Compound	System	Theory	Remark	ω_max(Γ) [cm^-1]
GeSe	nanosheet, biaxial strain ε∥ = +1%	PET-OMat-S (machine-learned potential)	doubtful: it relaxed to a cell whose proportions differ from the given one's by over 8%; without LO-TO splitting	234